First-principles data

Within HSE06+D3, a sheet of BiSbTe3 (Pmn21) (1 layer) is found to have an energy of cleavage of 0.24 J/m².
Within r2SCAN+D3(BJ), an atomically thin sheet of InGaS2 (Cm, no. 8) (2L) is found to have an energy of cleavage of 0.42 J/m².
Within rVV10, an atomically thin sheet of In2SeS (Pmn2_1, no. 31) (3L) is found to have an energy of cleavage of 0.32 J/m².
Within r2SCAN+D3(BJ), an atomically thin sheet of NbS2 (R-3m, no. 166) (4L) is found to have an energy of cleavage of 0.46 J/m².
An atomically thin sheet of Hf2ZrNbS8 (Pm, no. 6) (1 ML) was studied in r2SCAN+rVV10+SOC, where its energy of cleavage equals 0.32 J/m².
An atomically thin sheet of HfZrTi2Se8 (C2/m, no. 12) (1 ML) was studied in rVV10, where its energy of cleavage equals 0.42 J/m².
Within rVV10, an atomically thin sheet of WSTe (Pm, no. 6) (2L) is found to have an energy of cleavage of 0.48 J/m².
Within r2SCAN+rVV10, an atomically thin sheet of Sn2HfSiO6 (R3, no. 146) (4L) is found to have an energy of cleavage of 0.28 J/m².
An atomically thin sheet of VSn4Se10 (C2/m, no. 12) (1 ML) was studied in rVV10, where its energy of cleavage equals 0.40 J/m².
Within rVV10, an atomically thin sheet of Cu2Sb2Se5 (C2/m, no. 12) (2L) is found to have an energy of cleavage of 0.43 J/m².
An atomically thin sheet of GaS2 (P-1, no. 2) (3L) was studied in rVV10, where its energy of cleavage equals 0.36 J/m².
A sheet of Cu2HfSe3 (P21/m) (2 layers) was studied in r2SCAN+D3(BJ), where its energy of cleavage equals 0.42 J/m².
Within rVV10, a sheet of RhTeCl (C2/m) (3 layers) is found to have an energy of cleavage of 0.45 J/m².
Within HSE06+D3(BJ), an atomically thin sheet of Sn2Se3Te (Pmn2_1, no. 31) (2L) is found to have an energy of cleavage of 0.57 J/m².
Within r2SCAN+rVV10, an atomically thin sheet of Cu2MoSe4 (I-42m, no. 121) (2L) is found to have an energy of cleavage of 0.36 J/m².
An atomically thin sheet of CdCl2 (R-3m, no. 166) (3L) was studied in rev-vdW-DF2, where its energy of cleavage equals 0.20 J/m².
An atomically thin sheet of CdCl2-type CoCl2 (3L) was studied in r2SCAN+rVV10, where its energy of cleavage equals 0.24 J/m².
Within MACE-MPA-0+D3(BJ) (machine-learned potential), an atomically thin sheet of VOF2 (Imm2, no. 44) (3L) is found to have an energy of cleavage of 0.27 J/m².
A sheet of PtTeSe4 (C2/m) (2 layers) was studied in rVV10, where its energy of cleavage equals 0.48 J/m².
Within rVV10, an atomically thin sheet of Pt4S3Se3Te2 (Cm, no. 8) (1 ML) is found to have an energy of cleavage of 0.57 J/m².
A sheet of SnGeSe4 (P21/m) (2 layers) was studied in r2SCAN+D3(BJ), where its energy of cleavage equals 0.31 J/m².
A sheet of CaOBr (C2/m) (3 layers) was studied in rVV10, where its energy of cleavage equals 0.25 J/m².
An atomically thin sheet of WSSe (Pnma, no. 62) (1 ML) was studied in r2SCAN+D3(BJ), where its energy of cleavage equals 0.45 J/m².
Within r2SCAN+D3(BJ), a sheet of Hf2VS4Se2 (C2/m) (2 layers) is found to have an energy of cleavage of 0.39 J/m².